Simulation summary

compound, symmetry, system, method, remark, result
monoclinic Ba3Pd2Zn4, C2/m, "Mg incorporated on the Zn sublattice (MgZn) (next to 1 Pd and 2 Zn), 1 in 12", r²SCAN, -, DOS within ~0.4 eV of EF 0.619 states/eV per atom
hexagonal HfTe2, P6_3mc, "neutral native Te interstitial (Te_i), 24-atom cell", HSE06+D3(BJ), -, DOS within ~0.4 eV of EF 0.310 states/eV per atom
spinel Mg2VO4, -, -, HSEsol, doubtful: this method may have relaxed the cell to another structure than the given one, DOS within ~0.4 eV of EF 0.000 states/eV per atom
GdNiAl, P-62m, -, WC, -, DOS within ~0.4 eV of EF 0.741 states/eV per atom; spin polarization near the Fermi level -1.38 %; maximum spin magnetic moment on a single atom 6.976 μB
rhombohedral V5Al2C3, R-3m, "neutral native C interstitial (C_i), 40-atom cell", r2SCAN+D3(BJ)-ATM, -, DOS within ~0.4 eV of EF 0.502 states/eV per atom
cubic Mg7TiH16, Fm-3m, "neutral native Ti interstitial (Ti_i), 24-atom cell", LAK, -, DOS within ~0.4 eV of EF 0.115 states/eV per atom; total spin moment per cell 1.996 μB; maximum spin magnetic moment on a single atom 0.851 μB
ZrCl, -, 2D sheet, r2SCAN+SOC, -, DOS within ~0.4 eV of EF 0.446 states/eV per atom
rhombohedral Re3SnS4Te4, R3m, "Bi incorporated on the Te sublattice (BiTe) (next to 2 Re and 1 Sn), 1 in 16", r2SCAN+D3(BJ)-ATM, -, DOS within ~0.4 eV of EF 0.401 states/eV per atom